{"formula": "MgLu2N", "sg": "P63/mmc", "xc": "PET-OMat-S (machine-learned potential)", "C44 [GPa]": 18.40, "Poisson's ratio (Hill)": 0.280, "longitudinal wave velocity of the polycrystalline aggregate [km s⁻¹]": 3.632, "transverse sound velocity vt of the polycrystalline aggregate [km s⁻¹]": 2.007, "Debye characteristic temperature from elastic data [K]": 244.0}
{"formula": "LaCuO2", "sg": "P63/mmc, No. 194", "xc": "SevenNet-0 (machine-learned potential)", "C44 [GPa]": 10.92, "Poisson's ratio (Hill)": 0.387}
{"formula": "ordered Ga0.75Al0.25P0.5Sb0.5", "sg": "R3m, No. 160", "xc": "LDA", "C44 [GPa]": 35.07, "Poisson's ratio (Hill)": 0.263, "Vickers hardness HV from an empirical formula [GPa]": 5.719, "longitudinal wave velocity of the polycrystalline aggregate [km s⁻¹]": 4.988, "transverse sound velocity vt of the polycrystalline aggregate [km s⁻¹]": 2.830, "Debye characteristic temperature from elastic data [K]": 325.8}
{"formula": "In2Al4P5Sb", "sg": "P3m1, No. 156", "xc": "PET-OMAD-S (machine-learned potential)", "C44 [GPa]": 28.79, "Poisson's ratio (Hill)": 0.298, "Vickers hardness HV from an empirical formula [GPa]": 4.923, "longitudinal wave velocity of the polycrystalline aggregate [km s⁻¹]": 5.581, "transverse sound velocity vt of the polycrystalline aggregate [km s⁻¹]": 2.993, "Debye characteristic temperature from elastic data [K]": 348.1}
{"formula": "MgCuIn", "sg": "F-43m, No. 216", "xc": "LDA", "C44 [GPa]": 27.26, "Poisson's ratio (Hill)": 0.322, "longitudinal wave velocity of the polycrystalline aggregate [km s⁻¹]": 4.327, "transverse sound velocity vt of the polycrystalline aggregate [km s⁻¹]": 2.219, "Debye characteristic temperature from elastic data [K]": 278.2}
{"formula": "HfTa2V3N6", "sg": "P-6m2, No. 187", "xc": "PET-OMat-S (machine-learned potential)", "C44 [GPa]": 91.67, "Poisson's ratio (Hill)": 0.303, "longitudinal wave velocity of the polycrystalline aggregate [km s⁻¹]": 6.656, "transverse sound velocity vt of the polycrystalline aggregate [km s⁻¹]": 3.537, "Debye characteristic temperature from elastic data [K]": 548.2}
{"formula": "As2SSe2", "sg": "R-3m, No. 166", "xc": "PET-OMAD-S+D3(BJ) (machine-learned potential)", "C44 [GPa]": 35.72, "Poisson's ratio (Hill)": 0.275, "longitudinal wave velocity of the polycrystalline aggregate [km s⁻¹]": 4.159, "transverse sound velocity vt of the polycrystalline aggregate [km s⁻¹]": 2.316, "Debye characteristic temperature from elastic data [K]": 281.3}
{"formula": "Ba3Y4O9", "sg": "R-3, No. 148", "xc": "MACE-MPA-0+D3(BJ) (machine-learned potential)", "C44 [GPa]": 37.16, "Poisson's ratio (Hill)": 0.305, "longitudinal wave velocity of the polycrystalline aggregate [km s⁻¹]": 5.572, "transverse sound velocity vt of the polycrystalline aggregate [km s⁻¹]": 2.953, "Debye characteristic temperature from elastic data [K]": 380.0}
{"formula": "CaSrSi", "sg": "F-43m, No. 216", "xc": "PBEsol", "C44 [GPa]": 14.99, "Poisson's ratio (Hill)": 0.257, "longitudinal wave velocity of the polycrystalline aggregate [km s⁻¹]": 4.832, "transverse sound velocity vt of the polycrystalline aggregate [km s⁻¹]": 2.764, "Debye characteristic temperature from elastic data [K]": 285.6}
{"formula": "MgBeAsH", "sg": "P3m1, No. 156", "xc": "PBEsol", "C44 [GPa]": 34.71, "Poisson's ratio (Hill)": 0.266, "longitudinal wave velocity of the polycrystalline aggregate [km s⁻¹]": 5.836, "transverse sound velocity vt of the polycrystalline aggregate [km s⁻¹]": 3.298, "Debye characteristic temperature from elastic data [K]": 467.7}
{"formula": "TiCo2P2", "sg": "P-3m1, No. 164", "xc": "MACE-MPA-0 (machine-learned potential)", "C44 [GPa]": 95.30, "Poisson's ratio (Hill)": 0.297, "longitudinal wave velocity of the polycrystalline aggregate [km s⁻¹]": 6.482, "transverse sound velocity vt of the polycrystalline aggregate [km s⁻¹]": 3.480, "Debye characteristic temperature from elastic data [K]": 491.4}
{"formula": "Hg4Cd3Se2Te5", "sg": "R3m, No. 160", "xc": "Stillinger-Weber (force field)", "C44 [GPa]": 16.26, "Poisson's ratio (Hill)": 0.322, "longitudinal wave velocity of the polycrystalline aggregate [km s⁻¹]": 3.109, "transverse sound velocity vt of the polycrystalline aggregate [km s⁻¹]": 1.592, "Debye characteristic temperature from elastic data [K]": 167.1}